DFT results

r²SCAN+rVV10 run on Ag₈SnTe₆ (Pmn2₁, no. 31) finished: electron mass (along a) = 0.21 m_e, electron mass (along c) = 0.21 m_e, electron mass (along b) = 0.23 m_e
r2SCAN run on Ti₃Se (I4̄, no. 82) finished: shear modulus = 62.9 GPa, Young's modulus = 164 GPa, Poisson ratio = 0.30, density = 5.69 g/cm³, hydrostatic bulk modulus = 136 GPa, universal anisotropy index = 0.15